First-principles data

DFT (LDA) run on magnesium tin nitride (R3m) finished: lattice constant a = 3.374 Å, lattice constant c = 16.64 Å, density = 5.194 g/cm³, mean distance to the nearest neighbour = 2.029 Å, shortest distance between two atoms = 1.977 Å
DFT-r2SCAN run on Ru2Pt2NiAl5 (P4mm) (remark: doubtful: it includes the strain energy of another functional's geometry) finished: formation energy = -0.8 eV per atom
HSE06@PBE run on gallium nitride, (10-10) surface plane, 8.3 Å thick film finished: calculated smallest direct gap = 2.850 eV; vs experiment: bulk GaN (wurtzite, P63mc): band gap 3.39 eV (298 K)
DFT-PBE run on monoclinic NiTi, -1.5% biaxial strain in the (010) plane finished: density of states within about 0.4 eV of the Fermi level = 0.931 states/eV per atom
DFT-PBEsol run on marcasite-type ruthenium ditelluride (Pnnm), (010) surface plane, 12.8 Å thick film finished: calculated band gap = 0.0 eV; vs experiment: bulk RuTe2 (phase not stated): band gap 0.25 eV
HSE06@PBE run on ordered Hf0.5Zr0.5O2 (Pmmn), (010) surface plane, 5.4 Å thick film finished: calculated band gap = 4.4 eV
optB88-vdW run on BaAgAs (P6_3/mmc), (11-20) surface plane, 6.8 Å thick film finished: calculated band gap = 0.0 eV
PET-MAD-S 1.6 (machine-learned potential) run on Hf2TiC3 (P-3m1) finished: volume = 12 Å³ per atom
PW91 run on ordered Si0.1Ge0.9 (Cm) finished: calculated band gap = 0.2 eV
DFT-r2SCAN run on Mg2BeCd2Te5 (Cm), S substituting for Te (site 3 of 5), 1 in 15 finished: substitution energy = -0.9 eV
MACE-MPA-0 (machine-learned potential) run on Sn4Ge2HfSiO16 (Fmmm) finished: volume = 11 Å³ per atom
DFT-PBE run on rock-salt zinc oxide (Fm-3m), (110) surface plane, 10.7 Å thick film finished: surface energy = 1.4 J/m²
DFT-PBEsol run on TaNbC (P3m1), neutral C monovacancy, 27-atom supercell, referenced to the pure elements finished: formation energy = 3.0 eV
PET-MAD-S 1.6 (machine-learned potential) run on Ta8N5 (P4/mmm) finished: bulk modulus = 255 GPa
DFT-PBE run on tungsten, film, in (110) orientation,, ca. 11 Å thick, outermost tungsten exchanged for niobium finished: density of states within about 0.2 eV of the Fermi level = 0.672 states/eV per atom
HSE06@PBE run on Mg3SeTe2 (I-4m2), neutral Mg vacancy (next to 2 Se and 2 Te), 30-atom cell finished: calculated gap between filled and empty levels = 1.763 eV